First-principles data

r2SCAN meta-GGA predicts that rhombohedral cesium chlorate (R3m) has a ΔH_f of -0.83 eV atom⁻¹. In the lab, it shows a formation enthalpy of -395.8 kJ/mol (single crystal, 298 K).

r2SCAN+rVV10 gives cubic MgAgBi (F-43m) a ΔH_f of -0.13 eV atom⁻¹.

HSE06 hybrid DFT predicts that MgMnTi2O6 (R3) has a ΔH_f of -2.92 eV atom⁻¹.

r2SCAN meta-GGA predicts that monoclinic Ti3Ni4As4 (Pm) has a ΔH_f of -0.76 eV atom⁻¹.

r2SCAN meta-GGA predicts that monoclinic Ca5Cu6O12 (P2/c) has a ΔH_f of -1.84 eV atom⁻¹.

HSE06 hybrid DFT predicts that orthorhombic caesium zirconate (Cmcm) has a ΔH_f of -2.49 eV atom⁻¹.

revTPSS predicts that tetragonal Mg3Ni (P42/mnm) has a ΔH_f of -0.02 eV atom⁻¹.

HSE06 hybrid DFT predicts that tetragonal vanadyl difluoride (I4cm) has a ΔH_f of -2.98 eV atom⁻¹.